Simulation summary

| Compound | Space group | Functional | ρ [g/cm3] | Mean distance to the closest neighbouring atom [angstrom] | Lattice parameter a [angstrom] | b lattice parameter [angstrom] | Lattice parameter c [angstrom] | Conventional unit-cell parameter β [deg] |
|---|---|---|---|---|---|---|---|---|
| GaMg10Tl | C2, #5 | r²SCAN | 3.285 | 3.064 | 10.70 | 5.462 | 9.416 | 108.2 |